Pd2Al3 [P-3m1], random distribution of aluminum vacancies, 6.0 defects per 100 lattice sites, i.e. 10% of the Al sublattice by GGA-PBEsol → density of states at the Fermi level 0.31 states/(eV atom)
TiAl in amorphous form, formed by rapid cooling of the melt by r²SCAN on PBEsol geometries (remark: a learned potential made the glass) → density of states at the Fermi level 0.84 states/(eV atom), energy above the P4/mmm crystal 0.227 eV/atom
Al3Ti [I4/mmm], random substitution of titanium by aluminum, D0_22 phase, defects on 12% of Ti sites, or 3.1 per 100 total sites by r²SCAN on PBEsol geometries → density of states at the Fermi level 0.42 states/(eV atom)
TaC [Fm-3m], random substitution of carbon by fluorine, 2.9 defects per 100 lattice sites, i.e. 6% of the C sublattice by GGA-PBEsol → density of states at the Fermi level 0.31 states/(eV atom)
Al3Nb [I4/mmm], random distribution of aluminum vacancies, D0_22 phase, defects on 16% of Al sites, or 12.0 per 100 total sites by r²SCAN on PBEsol geometries (remark: the lattice partly rebuilt itself on relaxing; a cell changed shape, which a film might not allow; not fully relaxed) → density of states at the Fermi level 0.46 states/(eV atom)
NiSi [Pnma], random substitution of silicon by germanium, 3.1 defects per 100 lattice sites, i.e. 6% of the Si sublattice by LDA on PBEsol geometries → density of states at the Fermi level 0.27 states/(eV atom)
Rh [Fm-3m], random substitution of rhodium by silicon, defect-to-lattice-site ratio 12.0:100 by r²SCAN on PBEsol geometries → density of states at the Fermi level 1.1 states/(eV atom)
Cu [Fm-3m], random substitution of copper by phosphorus, defect-to-lattice-site ratio 12.0:100 by LDA on PBEsol geometries → density of states at the Fermi level 0.30 states/(eV atom)
NiAl [Pm-3m], unsupported (111) film with a thickness of 1.73 nm, made, atomic layers: 21, termination: Al on both faces by PBEsol on rescaled r²SCAN geometries → density of states at the Fermi level 0.482 states/(eV atom)
amorphous Al2Ti, melt-quenched by LDA on PBEsol geometries (remark: a learned potential made the glass) → density of states at the Fermi level 0.69 states/(eV atom), energy above the Cmmm crystal 0.245 eV/atom
Ag [Fm-3m], unsupported (111) film with a thickness of 1.9 nm, made, 8-layer slab by r²SCAN → density of states at the Fermi level 0.266 states/(eV atom)
Ir35Si65 in amorphous form, formed by rapid cooling of the melt by LDA on PBEsol geometries (remark: a learned potential made the glass) → density of states at the Fermi level 0.26 states/(eV atom)
MoP [P-6m2], free-standing 0.8 nm thick (0001) film, 5 atomic layers, both faces Mo-terminated, with 5.5 F atoms/nm² adsorbed in an ordered layer on the top face by r²SCAN → density of states at the Fermi energy per conductor atom 1.03 states/(eV atom)
CoSi in amorphous form, formed by rapid cooling of the melt by LDA on PBEsol geometries (remark: a learned potential made the glass) → density of states at the Fermi level 0.56 states/(eV atom), energy above the P213 crystal 0.273 eV/atom
VSi2 [P6222], randomly placed V atoms on Si sites, 5.8 per 100 lattice sites, or 9% of the Si sites by r²SCAN on PBEsol geometries → density of states at the Fermi level 0.50 states/(eV atom)
Mo60Si15N25 in amorphous form, formed by rapid cooling of the melt by GGA-PBEsol (remark: a learned potential made the glass) → density of states at the Fermi level 0.57 states/(eV atom)